Computed values

Crystal  System  Method  Remark  Na 1s core-level binding energy shift relative to substitutional Na on the Zn site in charge state -1 [eV]
ZnO (zinc oxide)  complex formed by a sodium atom occupying a zinc lattice site and an oxygen vacancy, charge +1, atom: Na with 3 O at 2.15 to 2.18 Å, part of the defect  HSE06 ΔSCF on r²SCAN geometries  such values missed their lab check, which had only other elements  1.99